* FeRuPt4Ni4 in P4mm: DFT (LDA) DOS within ~0.2 eV of E_F 1.477 states/eV per atom, spin polarization near the Fermi level -32.46 %, maximum atom-resolved spin moment 2.682 μB
* Co3Ga in Pm-3m, +1% biaxial strain in the (001) plane: OFR2 DOS within ~0.2 eV of E_F 0.948 states/eV per atom, Fermi-surface average of v_F 2.173 10⁵ m/s, spin polarization near the Fermi level -80.28 %, maximum atom-resolved spin moment 1.459 μB, strain energy per atom 0.143 meV per atom, average in-plane normal stress (+ tensile, − compressive) 0.714 GPa